ordered GeTe0.2Se0.8 (C2/m) by HSE06+SOC → electron mass in the lightest direction 0.12 m_e, electron mass in the heaviest direction 0.26 m_e, electron density of states mass 0.21 m_e, effective density of conduction states at 300 K 2.4e+18 per cm³, hole mass 0.051 m_e, hole mass in the lightest direction 0.041 m_e
orthorhombic palladium disulfide by HSE06+SOC → electron mass in the lightest direction 0.34 m_e, electron mass in the heaviest direction 1.9 m_e, electron density of states mass 1.6 m_e, effective density of conduction states at 300 K 5.1e+19 per cm³, hole mass 0.69 m_e, hole mass in the lightest direction 0.31 m_e
four-layer hexagonal barium ruthenate by hybrid DFT (HSE06) → electron mass in the lightest direction 0.86 m_e, electron mass in the heaviest direction 1.0 m_e, electron density of states mass 0.94 m_e, effective density of conduction states at 300 K 2.3e+19 per cm³, hole mass 2.4 m_e, hole mass in the lightest direction 1.6 m_e
BaCuN (C2/c) by HSE06+SOC → electron mass in the lightest direction 0.24 m_e, electron mass in the heaviest direction 0.48 m_e, electron density of states mass 0.31 m_e, effective density of conduction states at 300 K 4.3e+18 per cm³, hole mass 1.3 m_e, hole mass in the lightest direction 0.85 m_e
Ba3GaO5 (I4/mcm) by hybrid DFT (HSE06) → electron mass in the lightest direction 1.3 m_e, electron mass in the heaviest direction 5.2 m_e, electron density of states mass 1.4 m_e, effective density of conduction states at 300 K 4e+19 per cm³, hole mass 2.8 m_e, hole mass in the lightest direction 2.1 m_e
ScU3O10 (P-1) by hybrid DFT (HSE06) → electron mass in the lightest direction 8.6 m_e, electron density of states mass 21 m_e, effective density of conduction states at 300 K 2.4e+21 per cm³, hole density of states mass 30 m_e, effective density of valence states at 300 K 4.1e+21 per cm³
Bi4MnS7 (C2/m) by hybrid DFT (HSE06) → electron mass in the lightest direction 0.14 m_e, electron mass in the heaviest direction 1.1 m_e, electron density of states mass 0.31 m_e, effective density of conduction states at 300 K 4.2e+18 per cm³, hole mass 1.0 m_e, hole mass in the lightest direction 0.63 m_e
BiIrO4 (C2/c) by hybrid DFT (HSE06) → electron mass in the lightest direction 0.78 m_e, electron mass in the heaviest direction 7.1 m_e, electron density of states mass 2.6 m_e, effective density of conduction states at 300 K 1.1e+20 per cm³, hole mass 0.97 m_e, hole mass in the lightest direction 0.63 m_e